DFT results

Hf4ZrFe5(1 1 0) surface (space group P4/mmm), 8.8 Å film by PBEsol → density of states within about 0.2 eV of the Fermi level 0.981 states/eV per atom, spin polarisation near the Fermi level -43.98 %, largest spin moment on one atom 0.998 μB
Zr4NbPd3(1 1 0) surface (space group P4/mmm), 12.0 Å film by HSEsol → density of states within about 0.2 eV of the Fermi level 0.872 states/eV per atom
Ta3GeSi5, (001) film, about 13 Å thick ({0001} on the underlying hexagonal axes) by PBEsol → density of states within about 0.2 eV of the Fermi level 0.643 states/eV per atom
La5YAg4 (space group P4/mmm) by HISS → density of states within about 0.2 eV of the Fermi level 0.735 states/eV per atom
Mg4ZrAg5(1 0 1) surface (space group P4/mmm), 12.4 Å film by r²SCAN+SOC (remark: doubtful) → density of states within about 0.2 eV of the Fermi level 0.445 states/eV per atom
Mg3La4Co2 (space group P2/m) by HSE06 → density of states within about 0.2 eV of the Fermi level 0.774 states/eV per atom
Ag5Ga4(1 1 0) surface (space group I4/mmm), 21.0 Å film by r²SCAN → density of states within about 0.2 eV of the Fermi level 0.297 states/eV per atom
YIr2GaSi(1 0 0) surface (space group P4/nmm), 10.2 Å film by HSE06 → density of states within about 0.2 eV of the Fermi level 0.469 states/eV per atom